{"formula": "triclinic ZnGa2O2", "sg": "P-1", "xc": "r2SCAN", "net magnetization [μ_B/atom]": 0.00}
{"formula": "orthorhombic Co3B2", "sg": "Pnnm", "xc": "r2SCAN", "net magnetization [μ_B/atom]": 0.00}
{"formula": "orthorhombic TaCo2As3", "sg": "Pnma", "xc": "r2SCAN+rVV10", "net magnetization [μ_B/atom]": 0.41}
{"formula": "orthorhombic BaHfAl", "sg": "Pmmn", "xc": "PBEsol", "net magnetization [μ_B/atom]": 0.00}
{"formula": "orthorhombic AlSnTaO6", "sg": "P21212", "xc": "r2SCAN+rVV10", "net magnetization [μ_B/atom]": 0.00}
{"formula": "AlTiTaN4", "sg": "Pnma", "xc": "r2SCAN", "net magnetization [μ_B/atom]": 0.00}
{"formula": "BiCuO2F", "sg": "Cc", "xc": "r2SCAN+rVV10", "net magnetization [μ_B/atom]": 0.00}
{"formula": "Na2Mn3SiO6", "sg": "P31m", "xc": "r2SCAN+U", "net magnetization [μ_B/atom]": 0.00}
{"formula": "VB2O4", "sg": "P21/c", "xc": "r2SCAN+U", "net magnetization [μ_B/atom]": 0.00}
{"formula": "Y2SiO5", "sg": "P21/c", "xc": "r2SCANh", "net magnetization [μ_B/atom]": 0.00}
{"formula": "monoclinic BiRuO4", "sg": "P21", "xc": "r2SCAN", "net magnetization [μ_B/atom]": 0.00}
{"formula": "triclinic Pd5Ag2Si3", "sg": "P-1", "xc": "r2SCAN", "net magnetization [μ_B/atom]": 0.00}